Computed values

Crystal; Space group; Method; Phonon free energy F_ph(50 K) [meV atom⁻¹]; Phonon free energy F_ph(100 K) [meV atom⁻¹]; Phonon free energy F_ph(200 K) [meV atom⁻¹]; Phonon free energy F_ph(298 K) [meV atom⁻¹]; Phonon free energy F_ph(600 K) [meV atom⁻¹]; Phonon free energy F_ph(1000 K) [meV atom⁻¹]
MnAlF₅; C2/c, monoclinic; r²SCAN+U; 59; 57; 46; 27; -68; -250
BiSe₂; C2/m, monoclinic; r²SCAN+rVV10; 19; 11; -18; -59; -230; -515
Ag₂SiS₃; P2₁/c, monoclinic; r2SCAN meta-GGA; 38; 32; 9; -23; -162; -405
AgCuIn2Sn2S8; Imm2; r2SCAN meta-GGA; 35; 31; 13; -16; -146; -376
ZnAl₂TeSe₃; P1, triclinic; r²SCAN+rVV10; 34; 30; 10; -20; -154; -390
BaPr2NiO5; Immm; r²SCAN+U; 48; 45; 31; 8; -102; -306
MnGa₂Se₄; I4̄2m, tetragonal; r2SCAN meta-GGA; 28; 24; 2; -30; -172; -420
CsLaZnTe3; Cmcm; r²SCAN+rVV10; 15; 6; -27; -71; -253; -554
P2S3; Pmn21; r²SCAN+rVV10; 49; 46; 32; 9; -100; -302
ZnIn2Te2Se2; C2; r²SCAN+rVV10; 22; 15; -12; -50; -211; -485
Ca₆HfS₈; Fm3̄m, cubic; r2SCAN meta-GGA; 38; 35; 21; -4; -121; -335
In2PaBr6; P21/c; r²SCAN+rVV10; 12; 0.0; -39; -89; -289; -615
Ta₄N₅; I4/m, tetragonal; r2SCAN meta-GGA; 68; 66; 56; 38; -51; -224
Sr₃Ta₂O₈; C2/c, monoclinic; r2SCAN meta-GGA; 61; 59; 48; 30; -65; -245
SrCaCuO₃; C2/m, monoclinic; r2SCAN meta-GGA; 52; 51; 41; 22; -76; -262
YMg₂Cu₉; P6₃/mmc, hexagonal; r2SCAN meta-GGA; 30; 27; 9; -20; -153; -388
Na₂MnGe₂Se₆; I4/mcm, tetragonal; r²SCAN+rVV10; 26; 20; -5; -40; -193; -454
ordered Mg₀.₅Hg₀.₅Te; P4̄m2, tetragonal; r²SCAN+rVV10; 20; 11; -20; -62; -236; -526
BiAlCrO₆; P4₂nm, tetragonal; r2SCAN meta-GGA; 74; 73; 66; 53; -22; -176
γ-Zn₃(PO₄)₂; P2₁/c, monoclinic; r2SCAN meta-GGA; 84; 82; 73; 57; -25; -186
hexagonal ZrO; P-62m; r2SCAN meta-GGA; 62; 61; 53; 38; -46; -214
SrV₃O₇; Pnma, orthorhombic; r²SCAN+U; 73; 71; 62; 46; -39; -205
AgSbP₂S₆; P1̄, triclinic; r²SCAN+rVV10; 44; 40; 22; -6; -129; -351
BaBiAlO4; P21/m; r2SCAN meta-GGA; 60; 57; 42; 20; -86; -282
K6Na2MnW6O24·12H2O; R-3m; r²SCAN+U; 144; 142; 133; 118; 41; -109
PtF₄; Fdd2, orthorhombic; r2SCAN meta-GGA; 59; 56; 44; 23; -77; -265
ZnSnAsP; I212121; r2SCAN meta-GGA; 34; 30; 12; -17; -148; -380
TiTaVO6; P42nm; r²SCAN+U; 69; 68; 60; 45; -37; -200
pyrochlore Dy₂Ru₂O₇; -; r2SCAN meta-GGA; 65; 63; 54; 37; -51; -223
BaAl₂P₂; P2₁/c, monoclinic; r2SCAN meta-GGA; 42; 39; 23; -2; -119; -333
Sr₄RuO₆; R3̄c, rhombohedral; r2SCAN meta-GGA; 51; 49; 37; 16; -86; -279
ZnSnP₂; P4̄m2, tetragonal; r2SCAN meta-GGA; 40; 37; 21; -4; -124; -341